Calculated properties

HSE06 run on Hf2ZrSnSe6S2 in C2, #5 (remark: doubtful: it includes the strain energy of another functional's geometry) finished: enthalpy of mixing ΔH_mix from the C2/m end members Hf2ZrSnSe8 and Hf2ZrSnS8 = 3.185 meV atom⁻¹